Calculated properties

crystal, case, theory, remark, "highest occupied energy level vs. that of the polar Pca2_1 polymorph, aligned on the anions [eV]", ΔE_CBM vs polar Pca21 phase (anion alignment) [eV]
"antipolar orthorhombic (Pbca) ZrO2 with Gd on 6.25% of the cation sites, Sc on 6.25% of the cation sites and compensating vacancies on 3.12% of the O sites", "stress-free, one quasi-random Zr28Gd2Sc2O62 cell", HSE06 on r²SCAN+rVV10 geometries, not checked against measurements; a more distorted form of the stress-free polar phase is lower; 4f levels left out, -0.10, 0.00